gas-phase reaction ZrCl3(NHMe) → ZrHCl3 + HN=CH2 | PBE0-D3(BJ) (remark: not checked against measurements) | ΔH$_{rxn}$ at 298 K 251.6 kJ mol⁻¹ | reaction entropy at 298 K and 1 bar 150 J/(mol K)